Relaxed structures from a DFT study of La on Al's site in Al2SbAs (P-4m2)

They can include metastable forms and reference structures, such as a clean host or a free molecule. Learned potentials proposed many of the starting structures, and made any amorphous part.

A periodic cell (Al23As12LaSb12), relaxed in r2SCAN+rVV10 with forces of up to 0.27 eV/Å left:
48
Lattice="-4.1789 -8.3578 -5.9181 4.1789 -8.3578 5.9181 -8.3578 4.1789 5.9181" pbc="T T T"
As -6.742 -6.374 -2.801
Al -2.147 -12.528 -1.694
Al -6.366 -8.457 -1.57
Al -1.99 -8.422 -1.534
Al -6.486 -4.231 -1.544
Al -1.9 -4.197 -1.494
Sb -4.184 -8.374 -0.072
Sb -4.193 -4.219 -0.133
Sb -0.055 -16.419 0.139
Sb -8.468 -4.168 0.088
Al -4.208 -10.484 1.518
Al 0.014 -10.414 1.548
Al -4.143 -6.269 1.5
Al -4.114 -2.121 1.52
Al -8.336 -6.288 1.619
Al 0.021 -6.23 1.611
Al -8.165 -2.075 1.61
Al 0.029 -1.891 1.58
La -0.009 -13.872 2.213
As -6.26 -10.458 2.926
As -2.118 -10.547 2.897
As -2.092 -6.307 2.912
As -10.446 -6.24 2.939
As -6.188 -6.22 2.883
As -2.068 -2.133 2.918
As 2.062 -10.505 2.994
As 2.081 -6.314 2.977
As -6.116 -2.086 2.958
As -9.99 -2.15 3.171
Al -6.171 -8.32 4.185
Al -2.097 -8.42 4.253
Al -6.215 -4.176 4.3
Al -2.091 -4.22 4.277
Al -6.243 0.008 4.327
Al -6.385 -12.482 4.388
Al 2.101 -8.36 4.392
Sb -8.321 -8.13 5.576
Sb -4.164 -8.382 5.888
Sb -0.054 -8.372 5.894
Sb -4.155 -4.203 5.916
Sb -0.013 -4.231 5.879
Sb -8.275 -4.139 5.954
Sb -4.204 -0.046 5.992
Sb -8.248 0.105 6.034
Al -4.256 -6.296 7.495
Al -0.257 -6.288 7.505
Al -4.204 -2.136 7.538
As -2.257 -6.24 8.937

A periodic cell (Al23As12LaSb12, charge +2), relaxed in r2SCAN+rVV10 with forces of up to 0.20 eV/Å left:
48
Lattice="-4.1789 -8.3578 -5.9181 4.1789 -8.3578 5.9181 -8.3578 4.1789 5.9181" pbc="T T T"
As -6.269 -6.275 -2.932
Al -2.178 -8.268 -1.667
Al -2.17 -4.285 -1.72
Al -2.127 -12.399 -1.587
Al -6.263 -8.338 -1.566
Al -6.241 -4.202 -1.585
Sb -8.356 -8.362 0.024
Sb -4.182 -8.359 0.035
Sb -8.321 -4.173 0.012
Sb -4.144 -4.179 -0.016
Sb -4.146 -12.527 0.092
La -0.299 -14.662 0.602
Al -8.342 -6.266 1.574
Al -4.122 -6.245 1.576
Al -8.365 -2.1 1.622
Al -4.171 -2.12 1.594
Al -4.199 -10.413 1.666
Al -0.092 -10.195 1.78
Al 0.034 -6.241 1.757
Al -0.078 -2.306 1.829
As -10.557 -2.115 2.753
As -10.457 -6.219 2.926
As -6.22 -6.215 2.906
As -6.255 -2.099 2.944
As -2.079 -6.252 3.031
As -6.319 -10.441 3.064
As -2.147 -10.405 3.067
As 2.19 -6.254 3.116
As -2.158 -2.126 3.067
Al -6.159 -12.625 4.284
Al 2.069 -8.498 4.284
Al -6.161 -8.264 4.286
Al -6.22 -4.161 4.309
Al -6.217 -0.033 4.304
Al -2.059 -8.317 4.403
Al -2.083 -4.2 4.425
Sb -8.31 -7.616 5.703
Sb -8.309 3.361 5.667
Sb -8.38 -0.099 5.827
Sb -8.375 -4.026 5.852
Sb -4.154 -8.359 5.963
Sb 0.071 -8.356 5.965
Sb -4.193 -4.163 5.976
Al -4.186 -6.262 7.507
Al -4.163 -2.072 7.546
Al 0.029 -6.285 7.575
As -6.301 -6.327 8.814
As -2.081 -6.329 8.834

A periodic cell (Al23As12LaSb12, charge -2), relaxed in r2SCAN+rVV10 with forces of up to 0.11 eV/Å left:
48
Lattice="-4.1789 -8.3578 -5.9181 4.1789 -8.3578 5.9181 -8.3578 4.1789 5.9181" pbc="T T T"
La -3.956 -6.263 -3.318
As -6.782 -6.272 -2.928
Al -6.368 -8.382 -1.702
Al -6.4 -4.163 -1.691
Al -2.004 -12.594 -1.564
Al -1.952 -8.465 -1.597
Al -1.957 -4.065 -1.57
Sb -4.191 -8.299 -0.141
Sb -4.195 -4.241 -0.144
Sb -8.403 -4.164 0.002
Sb 0.017 -16.546 0.084
Sb 0.029 -12.708 0.08
Sb 0.06 -8.435 0.088
Sb 0.069 -4.108 0.1
Al -4.231 -10.409 1.487
Al -4.184 -6.271 1.548
Al -8.176 -2.07 1.544
Al -4.068 -2.129 1.476
Al 0.004 -10.57 1.599
Al -8.334 -6.284 1.57
Al 0.029 -6.27 1.579
Al 0.127 -1.965 1.602
As -6.285 -10.435 2.913
As -2.155 -10.424 2.88
As -6.261 -6.271 2.937
As -2.084 -6.267 2.902
As -6.088 -2.108 2.885
As -2.027 -2.113 2.873
As 2.05 -10.385 3
As -10.357 -6.344 2.994
As -9.585 -2.079 3.466
Al -2.125 -8.357 4.241
Al -2.093 -4.174 4.234
Al -6.35 -12.52 4.32
Al -6.331 -8.358 4.317
Al -6.274 -4.169 4.29
Al -6.29 -0.029 4.285
Al 2.152 -8.315 4.363
Sb -0.035 -8.364 5.849
Sb -4.197 -8.337 5.877
Sb -4.171 -4.176 5.874
Sb -0.02 -4.174 5.85
Sb -4.194 -0.024 5.903
Al -0.306 -6.267 7.427
Al -4.301 -6.248 7.49
Al -4.208 -2.101 7.495
As -2.271 -6.264 8.878
As -6.258 -2.102 8.886

A periodic cell (Al23As12LaSb12, charge -2, atomic moments summing to 0.7 μB), relaxed in r2SCAN+rVV10:
48
Lattice="-4.1789 -8.3578 -5.9181 4.1789 -8.3578 5.9181 -8.3578 4.1789 5.9181" pbc="T T T"
La -4.025 -5.912 -3.333
As -6.804 -6.415 -2.929
Al -6.398 -8.443 -1.683
Al -2.057 -12.533 -1.59
Al -1.928 -4.166 -1.612
Al -1.89 -8.49 -1.529
Sb -4.194 -8.309 -0.174
Sb -4.178 -4.239 -0.156
Sb -8.325 -4.192 -0.071
Sb 0.037 -16.463 0.164
Al -4.251 -10.398 1.483
Al -4.174 -6.259 1.508
Al -8.13 -2.135 1.525
Al -4.064 -2.132 1.456
Al -8.314 -6.266 1.557
Al 0.029 -6.26 1.609
Al 0.11 -1.969 1.561
Al 0 -10.557 1.676
As -6.292 -10.441 2.932
As -2.193 -10.391 2.878
As -6.233 -6.267 2.924
As -2.105 -6.26 2.903
As -6.067 -2.113 2.894
As -2.026 -2.141 2.86
As -10.37 -6.298 2.958
As 2.088 -6.261 3.007
As 2.06 -10.394 3.064
As -9.648 -2.223 3.348
Al -2.166 -12.568 4.111
Al -2.168 -8.345 4.241
Al -2.103 -4.181 4.244
Al -6.303 -8.347 4.304
Al -6.266 -4.173 4.3
Al -6.26 -0.029 4.288
Al -6.35 -12.518 4.363
Al 2.182 -8.295 4.411
Sb -0.058 -8.373 5.823
Sb -8.353 -8.395 5.906
Sb -4.208 -8.353 5.918
Sb -4.171 -4.189 5.896
Sb -0.036 -4.182 5.87
Sb -4.2 -0.046 5.945
Sb -8.281 0.048 5.99
Sb -8.249 -4.261 6.071
Al -0.314 -6.302 7.431
Al -4.319 -6.257 7.522
Al -4.227 -2.118 7.529
As -2.277 -6.26 8.895

A periodic cell (Al23As12LaSb12, charge -1, atomic moments summing to 0.3 μB), relaxed in r2SCAN+rVV10:
48
Lattice="-4.1789 -8.3578 -5.9181 4.1789 -8.3578 5.9181 -8.3578 4.1789 5.9181" pbc="T T T"
La -3.99 -6.26 -3.511
As -6.772 -6.272 -2.842
Al -2.048 -12.562 -1.608
Al -6.387 -8.382 -1.638
Al -6.412 -4.159 -1.638
Al -1.943 -8.434 -1.539
Al -1.955 -4.084 -1.517
Sb -4.195 -8.308 -0.132
Sb -4.206 -4.223 -0.137
Sb -0.012 -16.586 -0.006
Sb -8.422 -4.146 0.033
Al -4.222 -10.422 1.491
Al -4.177 -6.264 1.525
Al -4.077 -2.116 1.49
Al 0.001 -10.582 1.597
Al -8.327 -6.267 1.589
Al 0.021 -6.27 1.585
Al -8.166 -2.058 1.579
Al 0.11 -1.951 1.604
As -2.15 -10.45 2.888
As -6.273 -10.444 2.913
As -6.234 -6.265 2.93
As -2.098 -6.264 2.902
As -6.086 -2.103 2.909
As -2.034 -2.085 2.89
As 2.059 -10.45 2.975
As -10.371 -6.278 2.988
As 2.087 -6.285 2.969
As -9.667 -2.069 3.439
Al -2.122 -8.363 4.242
Al -2.095 -4.168 4.244
Al -6.321 -12.535 4.295
Al -6.296 -8.357 4.29
Al 2.107 -8.355 4.31
Al -6.256 -4.175 4.297
Al -6.272 -0.02 4.298
Sb -0.031 -8.369 5.847
Sb -8.347 -8.487 5.908
Sb -4.185 -8.35 5.879
Sb -4.163 -4.178 5.886
Sb -0.018 -4.18 5.853
Sb -8.272 -4.259 6.022
Sb -4.21 -0.025 5.95
Sb -8.272 0.08 6.032
Al -0.241 -6.277 7.429
Al -4.269 -6.264 7.486
Al -4.21 -2.114 7.516
As -2.23 -6.28 8.863

A periodic cell (Al23As12LaSb12, charge +1, atomic moments summing to 0.5 μB), relaxed in r2SCAN+rVV10 with forces of up to 0.22 eV/Å left:
48
Lattice="-4.1789 -8.3578 -5.9181 4.1789 -8.3578 5.9181 -8.3578 4.1789 5.9181" pbc="T T T"
As -6.701 -6.377 -2.844
Al -2.211 -12.558 -1.719
Al -6.362 -8.458 -1.587
Al -2.019 -8.426 -1.544
Al -6.499 -4.256 -1.525
Al -1.893 -4.21 -1.462
Sb -4.194 -8.382 -0.076
Sb -4.2 -4.228 -0.121
Sb -0.034 -16.341 0.132
Sb -8.481 -4.176 0.097
Al -4.206 -10.484 1.508
Al -4.146 -6.289 1.5
Al -4.115 -2.123 1.518
Al 0.009 -10.362 1.645
Al -8.333 -6.3 1.61
Al 0.016 -6.249 1.621
Al -8.163 -2.089 1.62
Al 0.025 -1.862 1.589
La 0.006 -13.737 2.287
As -2.132 -10.565 2.917
As -6.258 -10.473 2.915
As -2.097 -6.325 2.909
As -10.438 -6.246 2.935
As -6.197 -6.236 2.884
As -2.067 -2.135 2.909
As 2.078 -10.513 3.018
As -6.115 -2.094 2.959
As -10.013 -2.154 3.161
Al -6.132 -8.35 4.172
Al -2.101 -8.424 4.265
Al -6.193 -4.187 4.285
Al -2.092 -4.229 4.262
Al -6.238 0 4.322
Al -6.376 -12.489 4.377
Al 2.103 -8.353 4.411
Sb -8.344 -8.009 5.513
Sb -4.164 -8.394 5.907
Sb -0.056 -8.376 5.897
Sb -8.278 -4.171 5.913
Sb -4.15 -4.21 5.91
Sb -0.032 -4.238 5.886
Sb -4.197 -0.044 5.975
Sb -8.231 0.106 6.042
Al -4.25 -6.295 7.494
Al -0.26 -6.296 7.509
Al -4.192 -2.135 7.516
As -2.256 -6.248 8.941
As -6.265 -2.156 8.877

A periodic cell (Al23As12LaSb12, charge +2), relaxed in r2SCAN+rVV10:
48
Lattice="-4.1789 -8.3578 -5.9181 4.1789 -8.3578 5.9181 -8.3578 4.1789 5.9181" pbc="T T T"
As -2.175 -6.287 -3.043
As -2.043 -10.432 -2.841
As -6.614 -6.144 -2.658
Al -2.282 -4.215 -1.733
Al -2.145 -8.265 -1.569
Al -2.045 -12.523 -1.513
Al -6.341 -4 -1.487
Al -6.386 -8.277 -1.424
Sb -4.161 -12.485 0.039
Sb -0.026 -8.189 -0.022
Sb -4.21 -4.151 0.025
Sb -4.22 -8.315 0.052
Sb -8.432 -4.136 0.074
La -0.515 -15.214 1.302
Al -0.129 -10.36 1.53
Al -4.224 -10.406 1.644
Al -8.372 -6.246 1.619
Al -4.207 -6.224 1.625
Al -4.195 -2.069 1.602
Al -8.412 -2.044 1.628
Al 0.005 -6.207 1.727
Al -0.015 -2.185 1.962
As 1.975 -10.522 2.795
As -6.286 -2.113 2.934
As -6.329 -10.487 2.995
As -2.126 -10.347 2.985
As -6.289 -6.267 2.976
As -2.103 -6.157 2.995
As 2.119 -6.279 3.055
As -2.173 -2.002 3.077
Al -6.129 -12.667 4.184
Al 2.038 -8.528 4.196
Al -6.241 -0.026 4.232
Al -6.263 -8.359 4.31
Al -2.032 -8.264 4.333
Al -6.287 -4.172 4.306
Al -2.103 -4.121 4.413
Sb -8.276 3.119 5.508
Sb -8.445 0.143 5.731
Sb -4.153 -8.372 5.876
Sb -8.303 -8.293 5.933
Sb 0.103 -8.336 5.938
Sb -4.231 -4.157 5.928
Sb -4.317 -0.003 6.011
Al -4.256 -6.29 7.427
Al -0.05 -6.231 7.502
Al -4.213 -2.114 7.546
As -2.131 -6.356 8.728

A periodic cell (Al23As12LaSb12, charge +2), relaxed in r2SCAN+rVV10 with forces of up to 0.13 eV/Å left:
48
Lattice="-4.1789 -8.3578 -5.9181 4.1789 -8.3578 5.9181 -8.3578 4.1789 5.9181" pbc="T T T"
As -6.185 -6.304 -3.064
As -2.031 -10.417 -2.874
Al -6.265 -4.244 -1.66
Al -2.163 -4.246 -1.679
Al -6.282 -8.307 -1.595
Al -2.13 -12.476 -1.506
Al -2.123 -8.304 -1.53
Sb -8.36 -8.366 0.03
Sb -4.223 -8.37 0.048
Sb 0.005 -8.141 0.025
Sb -8.336 -4.186 -0.004
Sb -4.193 -4.211 -0.041
Sb -4.214 -12.526 0.079
La 0.157 -14.816 0.745
Al -8.347 -6.269 1.589
Al -4.162 -6.252 1.584
Al -8.294 -2.12 1.631
Al -4.159 -2.137 1.559
Al -4.256 -10.439 1.673
Al -0.092 -10.193 1.748
Al 0.008 -6.164 1.784
Al -0.024 -2.197 1.997
As -6.245 -6.237 2.931
As -10.386 -2.14 2.925
As -2.171 -10.431 3.023
As -2.117 -6.238 3.02
As -6.204 -2.126 2.951
As -6.375 -10.478 3.088
As 2.15 -6.255 3.114
As -2.182 -2.125 3.079
Al -6.179 -12.696 4.259
Al 2.024 -8.496 4.273
Al -6.242 -8.288 4.306
Al -6.257 -4.179 4.332
Al -6.205 -0.041 4.284
Al -2.109 -8.346 4.356
Al -2.138 -4.2 4.429
Sb -8.349 3.187 5.632
Sb -8.348 -7.774 5.82
Sb -8.376 0.049 5.831
Sb -4.195 -8.396 5.945
Sb 0.007 -8.387 5.919
Sb -4.228 -4.178 5.99
Al -4.193 -6.298 7.496
Al 0.061 -6.308 7.504
Al -4.204 -2.085 7.555
As -2.05 -6.365 8.785
As -6.311 -6.345 8.806

A periodic cell (Al23As12LaSb12, charge +1, atomic moments summing to 0.5 μB), relaxed in r2SCAN+rVV10 with forces of up to 0.16 eV/Å left:
48
Lattice="-4.1789 -8.3578 -5.9181 4.1789 -8.3578 5.9181 -8.3578 4.1789 5.9181" pbc="T T T"
La -4.124 -6.121 -3.535
As -6.871 -6.285 -2.738
Al -2.078 -12.556 -1.59
Al -6.403 -8.441 -1.607
Al -6.452 -4.12 -1.574
Al -1.964 -8.455 -1.491
Al -1.937 -4.09 -1.462
Sb -4.215 -8.345 -0.101
Sb -4.213 -4.217 -0.113
Sb -0.013 -16.615 0.069
Sb -8.448 -4.16 0.085
Al -4.238 -10.462 1.521
Al -4.189 -6.277 1.536
Al -4.11 -2.102 1.508
Al -0.01 -10.531 1.621
Al -8.324 -6.273 1.624
Al 0.024 -6.288 1.636
Al -8.14 -2.054 1.582
Al 0.076 -2.01 1.621
As -2.158 -10.46 2.901
As -6.277 -10.445 2.944
As -6.231 -6.274 2.948
As -2.112 -6.28 2.904
As -2.066 -2.118 2.901
As 2.069 -10.457 3.007
As -10.388 -6.277 2.998
As 2.095 -6.292 2.995
As -6.099 -2.11 2.957
As -9.774 -2.092 3.378
Al -6.328 -12.513 4.339
Al -6.26 -8.359 4.301
Al -2.124 -8.367 4.256
Al -6.228 -4.194 4.309
Al -2.11 -4.196 4.265
Al -6.242 -0.005 4.289
Al 2.096 -8.352 4.371
Sb -8.339 -8.401 5.881
Sb -4.175 -8.35 5.901
Sb -0.055 -8.364 5.871
Sb -4.16 -4.188 5.915
Sb -0.032 -4.189 5.863
Sb -8.249 -4.23 6.01
Sb -8.219 0.027 6.033
Sb -4.228 -0.024 5.987
Al -0.286 -6.268 7.431
Al -4.268 -6.272 7.501
Al -4.2 -2.127 7.538
As -2.249 -6.257 8.909

A periodic cell (Al23As12LaSb12, charge +1, atomic moments summing to 0.5 μB), relaxed in r2SCAN+rVV10 with forces of up to 0.15 eV/Å left:
48
Lattice="-4.1789 -8.3578 -5.9181 4.1789 -8.3578 5.9181 -8.3578 4.1789 5.9181" pbc="T T T"
La -4.136 -5.974 -3.585
As -6.857 -6.331 -2.777
Al -2.113 -12.571 -1.644
Al -6.395 -8.474 -1.64
Al -6.472 -4.172 -1.585
Al -1.997 -8.477 -1.538
Al -1.924 -4.123 -1.48
Sb -4.223 -8.377 -0.119
Sb -4.213 -4.248 -0.143
Sb -0.036 -16.575 0.083
Sb -8.468 -4.178 0.065
Al -4.242 -10.493 1.496
Al -4.186 -6.302 1.503
Al -4.118 -2.131 1.481
Al -0.019 -10.525 1.584
Al -8.337 -6.296 1.596
Al 0.017 -6.295 1.601
Al -8.149 -2.077 1.561
Al 0.054 -1.998 1.588
As -6.282 -10.468 2.915
As -2.162 -10.51 2.879
As -6.231 -6.28 2.902
As -2.115 -6.318 2.878
As -2.077 -2.155 2.878
As -6.109 -2.123 2.93
As 2.057 -10.482 2.982
As -10.412 -6.294 2.955
As 2.085 -6.318 2.961
As -9.804 -2.122 3.335
Al -6.244 -8.367 4.241
Al -2.128 -8.408 4.231
Al -2.121 -4.235 4.24
Al -6.359 -12.519 4.333
Al -6.239 -4.209 4.274
Al -6.248 -0.017 4.264
Al 2.093 -8.368 4.358
Sb -8.346 -8.354 5.777
Sb -0.045 -4.222 5.841
Sb -4.183 -8.373 5.877
Sb -0.065 -8.389 5.851
Sb -4.176 -4.209 5.886
Sb -8.272 -4.229 5.96
Sb -8.216 0.032 6.016
Sb -4.228 -0.045 5.954
Al -0.295 -6.296 7.422
Al -4.276 -6.291 7.476
Al -4.206 -2.147 7.508
As -2.265 -6.265 8.895

A periodic cell (Al23As12LaSb12), relaxed in r2SCAN+rVV10 with forces of up to 0.15 eV/Å left:
48
Lattice="-4.1789 -8.3578 -5.9181 4.1789 -8.3578 5.9181 -8.3578 4.1789 5.9181" pbc="T T T"
La -4.173 -6.879 -3.774
As -6.756 -6.17 -2.843
Al -2.023 -12.536 -1.622
Al -6.442 -8.311 -1.599
Al -6.396 -4.077 -1.625
Al -2.009 -4.101 -1.557
Al -1.887 -8.321 -1.536
Sb -4.181 -8.279 -0.166
Sb -4.211 -4.175 -0.113
Sb 0.002 -12.779 0.037
Sb -8.418 -4.11 0.019
Al -4.204 -10.404 1.441
Al -0.03 -10.621 1.519
Al -4.196 -6.247 1.514
Al -4.098 -2.068 1.476
Al 0.12 -2.067 1.515
Al 0.022 -6.286 1.551
Al -8.321 -6.221 1.572
Al -8.161 -2.024 1.563
As -2.142 -10.411 2.842
As -2.023 -1.985 2.847
As -6.248 -10.443 2.856
As -6.248 -6.301 2.937
As -2.095 -6.223 2.858
As -6.104 -2.1 2.911
As -10.375 -6.199 2.969
As -9.954 -2 3.164
Al -6.19 -12.575 4.145
Al 2.037 -8.403 4.159
Al -2.108 -8.322 4.199
Al -2.066 -4.111 4.194
Al -6.253 -0.001 4.246
Al -6.309 -8.412 4.308
Al -6.218 -4.193 4.263
Sb -4.164 -8.353 5.832
Sb -0.009 -8.357 5.788
Sb -4.126 -4.164 5.842
Sb -0.002 -4.152 5.799
Sb -8.29 0.003 5.926
Sb -8.226 -4.266 5.978
Sb -4.253 0.007 5.963
Al -4.248 -6.27 7.42
Al -0.174 -6.264 7.354
Al -4.196 -2.117 7.479
As -6.318 -6.32 8.781
As -2.172 -6.314 8.752
As -6.267 -2.082 8.834
Sb -4.161 -4.334 11.483

A periodic cell (Al23As12LaSb12), relaxed in r2SCAN+rVV10 with forces of up to 0.14 eV/Å left:
48
Lattice="-4.1789 -8.3578 -5.9181 4.1789 -8.3578 5.9181 -8.3578 4.1789 5.9181" pbc="T T T"
La -4.14 -6.165 -3.807
As -6.809 -6.288 -2.757
Al -2.116 -12.527 -1.662
Al -6.395 -8.405 -1.579
Al -6.432 -4.154 -1.584
Al -1.945 -8.397 -1.504
Al -1.961 -4.135 -1.492
Sb -4.19 -8.335 -0.104
Sb -4.209 -4.205 -0.114
Sb -8.436 -4.137 0.063
Al -4.214 -10.448 1.496
Al -4.176 -6.263 1.52
Al -4.107 -2.105 1.514
Al -0.012 -10.528 1.586
Al -8.331 -6.261 1.596
Al 0.01 -6.263 1.587
Al -8.169 -2.054 1.606
Al 0.073 -1.986 1.591
As -6.265 -10.454 2.905
As -2.145 -10.474 2.893
As -6.225 -6.258 2.918
As -2.103 -6.271 2.9
As -6.109 -2.099 2.947
As -2.054 -2.081 2.904
As 2.052 -10.502 2.961
As 2.071 -6.292 2.961
As -10.404 -6.223 2.966
As -9.876 -2.082 3.294
Al -6.236 -8.356 4.247
Al -2.117 -8.371 4.246
Al -6.279 -12.54 4.274
Al 2.053 -8.389 4.284
Al -6.238 -4.185 4.301
Al -2.096 -4.178 4.254
Al -6.251 -0.004 4.305
Sb -8.355 -8.315 5.752
Sb -4.175 -8.366 5.883
Sb -0.042 -8.374 5.857
Sb -4.16 -4.187 5.893
Sb -0.023 -4.195 5.856
Sb -8.259 -4.226 6.004
Sb -4.222 -0.034 5.988
Sb -8.266 0.062 6.006
Al -0.224 -6.284 7.438
Al -4.266 -6.28 7.477
Al -4.214 -2.132 7.526
As -2.226 -6.283 8.857
Sb -4.199 -4.151 11.739

A periodic cell (Al23As12LaSb12, charge -1, atomic moments summing to 0.3 μB), relaxed in r2SCAN+rVV10 with forces of up to 0.16 eV/Å left:
48
Lattice="-4.1789 -8.3578 -5.9181 4.1789 -8.3578 5.9181 -8.3578 4.1789 5.9181" pbc="T T T"
La -4.142 -6.242 -3.563
As -6.88 -6.279 -2.738
Al -2.068 -12.543 -1.645
Al -6.381 -8.412 -1.628
Al -6.408 -4.131 -1.634
Al -1.942 -8.403 -1.543
Al -1.957 -4.111 -1.516
Sb -4.188 -8.314 -0.122
Sb -4.204 -4.213 -0.119
Sb -8.42 -4.133 0.029
Al -4.22 -10.432 1.485
Al -4.183 -6.265 1.536
Al -4.092 -2.112 1.506
Al -0.013 -10.579 1.583
Al -8.33 -6.263 1.568
Al 0.012 -6.268 1.567
Al -8.169 -2.053 1.576
Al 0.094 -1.955 1.586
As -6.274 -10.448 2.895
As -2.15 -10.439 2.881
As -6.248 -6.267 2.926
As -2.095 -6.265 2.896
As -6.105 -2.099 2.925
As -2.038 -2.099 2.89
As 2.044 -10.474 2.966
As 2.067 -6.289 2.955
As -10.383 -6.248 2.968
As -9.789 -2.069 3.332
Al -2.117 -8.357 4.234
Al -2.093 -4.179 4.243
Al -6.31 -12.532 4.28
Al -6.284 -8.365 4.273
Al 2.086 -8.371 4.293
Al -6.259 -4.179 4.294
Al -6.264 -0.005 4.292
Sb -0.037 -8.373 5.85
Sb -0.014 -4.185 5.845
Sb -8.375 -12.443 5.873
Sb -8.356 -8.437 5.854
Sb -4.182 -8.355 5.869
Sb -4.167 -4.185 5.879
Sb -8.274 -4.254 6.008
Sb -4.212 -0.04 5.955
Sb -8.269 0.075 6.011
Al -0.245 -6.276 7.423
Al -4.285 -6.272 7.473
Al -4.224 -2.127 7.513
As -2.249 -6.273 8.851

A periodic cell (Al23As12LaSb12, charge -1, atomic moments summing to 0.3 μB), relaxed in r2SCAN+rVV10 with forces of up to 0.26 eV/Å left:
48
Lattice="-4.1789 -8.3578 -5.9181 4.1789 -8.3578 5.9181 -8.3578 4.1789 5.9181" pbc="T T T"
La -4.37 -6.278 -3.506
As -7.072 -6.299 -2.57
Al -6.375 -8.49 -1.669
Al -2.038 -12.542 -1.64
Al -1.923 -8.376 -1.597
Al -1.954 -4.163 -1.569
Sb -4.177 -8.318 -0.174
Sb -4.195 -4.226 -0.157
Sb -8.386 -4.126 -0.009
Al -4.228 -10.425 1.449
Al -0.017 -10.56 1.549
Al -8.312 -6.266 1.524
Al -4.19 -6.277 1.5
Al -8.152 -2.052 1.542
Al -4.095 -2.125 1.461
Al 0.107 -2.006 1.543
Al 0.029 -6.276 1.552
As -2.156 -10.396 2.836
As -2.034 -2.154 2.838
As -6.273 -10.45 2.872
As -10.365 -6.257 2.937
As -6.245 -6.282 2.907
As -2.095 -6.269 2.855
As -6.099 -2.1 2.895
As 2.034 -10.484 2.95
As 2.073 -6.301 2.958
As -9.928 -2.078 3.138
Al -2.202 -12.446 4.222
Al -2.114 -8.339 4.205
Al -2.088 -4.205 4.218
Al -6.295 -12.535 4.262
Al -6.284 -8.381 4.267
Al 2.104 -8.391 4.301
Al -6.237 -4.182 4.26
Al -6.235 0.006 4.251
Sb -4.172 -8.354 5.843
Sb -0.037 -8.372 5.826
Sb -0.007 -4.188 5.821
Sb -8.35 -12.452 5.883
Sb -8.337 -8.463 5.883
Sb -4.158 -4.192 5.859
Sb -4.197 -0.067 5.934
Sb -8.255 0.034 5.949
Sb -8.261 -4.239 5.958
Al -4.306 -6.278 7.449
Al -0.231 -6.276 7.405
Al -4.229 -2.141 7.503
As -2.264 -6.267 8.811

A periodic cell (Al23As12LaSb12), relaxed in r2SCAN+rVV10 with forces of up to 0.25 eV/Å left:
48
Lattice="-4.1789 -8.3578 -5.9181 4.1789 -8.3578 5.9181 -8.3578 4.1789 5.9181" pbc="T T T"
La -4.054 -6.242 -3.77
As -6.748 -6.271 -2.805
Al -2.107 -12.531 -1.644
Al -6.384 -8.38 -1.588
Al -6.416 -4.155 -1.591
Al -1.929 -8.405 -1.475
Al -1.947 -4.12 -1.469
Sb -4.186 -8.325 -0.099
Sb -4.202 -4.205 -0.105
Sb -8.426 -4.137 0.058
Al -4.208 -10.442 1.501
Al -4.173 -6.262 1.534
Al -4.09 -2.103 1.517
Al -0.002 -10.546 1.608
Al -8.326 -6.256 1.601
Al 0.016 -6.266 1.597
Al -8.158 -2.056 1.609
Al 0.09 -1.979 1.611
As -6.26 -10.452 2.912
As -2.142 -10.466 2.901
As -6.227 -6.26 2.933
As -2.098 -6.264 2.908
As -6.093 -2.1 2.946
As -2.043 -2.071 2.911
As 2.067 -10.502 2.973
As 2.083 -6.285 2.963
As -10.387 -6.222 2.987
As -9.801 -2.078 3.364
Al -6.272 -12.545 4.272
Al -6.246 -8.358 4.266
Al -2.118 -8.367 4.25
Al 2.055 -8.384 4.282
Al -6.237 -4.183 4.309
Al -2.094 -4.168 4.259
Al -6.251 -0.007 4.309
Sb -8.357 -8.348 5.793
Sb -4.174 -8.364 5.891
Sb -0.04 -8.374 5.854
Sb -4.154 -4.184 5.9
Sb -0.023 -4.189 5.86
Sb -8.243 -4.245 6.03
Sb -4.213 -0.021 5.98
Sb -8.252 0.071 6.031
Al -0.206 -6.284 7.435
Al -4.25 -6.278 7.486
Al -4.202 -2.121 7.522
As -2.203 -6.287 8.857
Sb -4.195 -4.164 11.731

A periodic cell (Al23As12LaSb12, charge +1, atomic moments summing to 0.5 μB), relaxed in r2SCAN+rVV10 with forces of up to 0.14 eV/Å left:
48
Lattice="-4.1789 -8.3578 -5.9181 4.1789 -8.3578 5.9181 -8.3578 4.1789 5.9181" pbc="T T T"
La -4.106 -6.271 -3.563
As -6.854 -6.265 -2.774
Al -2.057 -12.55 -1.593
Al -6.411 -8.421 -1.621
Al -6.425 -4.106 -1.618
Al -1.934 -8.447 -1.494
Al -1.943 -4.076 -1.497
Sb -4.207 -8.326 -0.131
Sb -4.205 -4.215 -0.134
Sb -8.423 -4.156 0.052
Al -4.232 -10.444 1.493
Al -4.19 -6.271 1.523
Al -4.097 -2.095 1.478
Al -0.001 -10.534 1.599
Al -8.314 -6.263 1.606
Al 0.033 -6.273 1.613
Al -8.121 -2.052 1.56
Al 0.091 -2.005 1.596
As -6.266 -10.446 2.923
As -2.152 -10.437 2.872
As -6.23 -6.283 2.944
As -2.105 -6.261 2.88
As -6.08 -2.111 2.936
As -2.054 -2.093 2.875
As 2.078 -10.446 2.973
As -10.375 -6.267 2.985
As -9.751 -2.079 3.365
Al -2.119 -8.351 4.23
Al -2.1 -4.176 4.238
Al -6.295 -12.528 4.295
Al -6.263 -8.373 4.302
Al 2.104 -8.349 4.327
Al -6.214 -4.194 4.292
Al -6.231 -0.005 4.266
Sb -0.04 -8.361 5.834
Sb -0.026 -4.175 5.838
Sb -8.35 -12.46 5.916
Sb -8.333 -8.429 5.906
Sb -4.164 -8.348 5.883
Sb -4.144 -4.183 5.895
Sb -8.224 -4.227 6.006
Sb -8.22 0.033 5.998
Sb -4.227 -0.019 5.977
Al -0.264 -6.266 7.391
Al -4.253 -6.269 7.479
Al -4.191 -2.125 7.519
As -2.223 -6.266 8.87
As -6.254 -2.098 8.892
